Crystal & Symmetry & Theory & Result \\
\hline
MgPdF6 & R-3 & DFT-r2SCAN & electron DOS effective mass 16 m_e; conduction-band effective DOS at 300 K 1.5e+21 cm^-3; splitting between the lowest and second-lowest conduction bands 0.06 eV; effective hole mass 4.4 m_e; hole DOS effective mass 10 m_e; N$_V$ (300 K) 8.1e+20 cm^-3 \\
Ca$_4$CuP$_3$ & P6$_3$/mmc & DFT-r2SCAN & electron DOS effective mass 5.0 m_e; conduction-band effective DOS at 300 K 2.8e+20 cm^-3; splitting between the lowest and second-lowest conduction bands 0.00 eV; effective hole mass 0.48 m_e; hole DOS effective mass 1.5 m_e; N$_V$ (300 K) 4.5e+19 cm^-3 \\
rhenium nitride tetrachloride & I4 & r²SCAN+rVV10 & electron DOS effective mass 2.2 m_e; conduction-band effective DOS at 300 K 8.1e+19 cm^-3; splitting between the lowest and second-lowest conduction bands 1.78 eV; effective hole mass 2.0 m_e; hole DOS effective mass 5.2 m_e; N$_V$ (300 K) 3e+20 cm^-3 \\
MoO3·H2O & P-1 & r²SCAN+rVV10 & electron DOS effective mass 9.5 m_e; conduction-band effective DOS at 300 K 7.4e+20 cm^-3; splitting between the lowest and second-lowest conduction bands 0.01 eV; effective hole mass 4.2 m_e; hole DOS effective mass 6.5 m_e; N$_V$ (300 K) 4.2e+20 cm^-3 \\
Cs$_2$AgYI$_6$ & Fm$\bar{3}$m & r²SCAN+rVV10 & electron DOS effective mass 0.94 m_e; conduction-band effective DOS at 300 K 2.3e+19 cm^-3; splitting between the lowest and second-lowest conduction bands 0.15 eV; effective hole mass 0.68 m_e; hole DOS effective mass 5.4 m_e; N$_V$ (300 K) 3.1e+20 cm^-3 \\
MnF6 & P-1 & r²SCAN+U+rVV10 & electron DOS effective mass 8.0 m_e; conduction-band effective DOS at 300 K 5.7e+20 cm^-3; energy offset of the next same-spin conduction band 0.35 eV; energy of the opposite-spin conduction band minimum above the CBM 2.13 eV; effective hole mass 5.5 m_e; hole DOS effective mass 3.7 m_e \\
LaMn$_3$Ga$_4$O$_{12}$ & Im$\bar{3}$ & r²SCAN+U & electron DOS effective mass 12 m_e; conduction-band effective DOS at 300 K 1e+21 cm^-3; energy offset of the next same-spin conduction band 0.00 eV; effective hole mass 4.0 m_e; hole DOS effective mass 12 m_e; N$_V$ (300 K) 1.1e+21 cm^-3 \\
NiMn$_3$Cl$_8$ & C222 & r²SCAN+U & electron DOS effective mass 5.6 m_e; conduction-band effective DOS at 300 K 3.3e+20 cm^-3; energy offset of the next same-spin conduction band 0.05 eV; effective hole mass 4.0 m_e; hole DOS effective mass 5.8 m_e; N$_V$ (300 K) 3.5e+20 cm^-3 \\
RaYF5 & C2/c & DFT-r2SCAN & electron DOS effective mass 0.55 m_e; conduction-band effective DOS at 300 K 1e+19 cm^-3; splitting between the lowest and second-lowest conduction bands 0.50 eV; effective hole mass 9.6 m_e; hole DOS effective mass 9.8 m_e; N$_V$ (300 K) 7.7e+20 cm^-3 \\
Fr$_2$MnSe$_2$ & Ibam & r²SCAN+rVV10 & electron DOS effective mass 0.26 m_e; conduction-band effective DOS at 300 K 3.4e+18 cm^-3; energy offset of the next same-spin conduction band 0.49 eV; effective hole mass 6.2 m_e; hole DOS effective mass 8.7 m_e; N$_V$ (300 K) 6.5e+20 cm^-3 \\
C4H9N4Sb & P-1 & r²SCAN+rVV10 & electron DOS effective mass 1.6 m_e; conduction-band effective DOS at 300 K 4.9e+19 cm^-3; splitting between the lowest and second-lowest conduction bands 0.28 eV; effective hole mass 11 m_e; hole DOS effective mass 10 m_e; N$_V$ (300 K) 8.1e+20 cm^-3 \\
Sr$_2$YbMoO$_6$ & P2$_1$/c & r²SCAN+U & electron DOS effective mass 12 m_e; conduction-band effective DOS at 300 K 1e+21 cm^-3; energy offset of the next same-spin conduction band 0.00 eV; energy of the opposite-spin conduction band minimum above the CBM 1.06 eV; effective hole mass 4.3 m_e; hole DOS effective mass 3.5 m_e \\